KLaC<sub>2</sub>O<sub>6</sub>(010) slab [#8], 7.8 Å thick layer
functional: DFT-PBEsol
valence band maximum below the vacuum level: 6.4 eV

β-HfNBr [R-3m], sheet, 1 layer
functional: r²SCAN+rVV10
valence band maximum below the vacuum level: 6.6 eV

InGaAlP<sub>3</sub>(11-20) slab [#156], 4.0 Å thick layer
functional: DFT-PBE
valence band maximum below the vacuum level: 5.7 eV

ordered GeS<sub>0.25</sub>Se<sub>0.75</sub> [#26], freestanding sheet, 1 ML
functional: DFT-r2SCAN
valence band maximum below the vacuum level: 4.7 eV